| Crystal | Symmetry | Case | Functional | Result |
|---|---|---|---|---|
| Mg2Ag7InSb2 | Cmmm | 121Sb Mössbauer spectrum | DFT-r2SCAN | Sb Mössbauer isomer shift with respect to InSb -0.02 mm/s; e²qQ for Sb -7.88 mm/s; Vzz(Sb) 18.0 ×10²¹ V/m²; Sb-site field-gradient asymmetry parameter 0.31 |
| Ir6WTi | P-6m2 | - | DFT-r2SCAN | absorptive part of the interband relative permittivity at 3 eV 38; absorptive part of the interband relative permittivity at 5 eV 13 |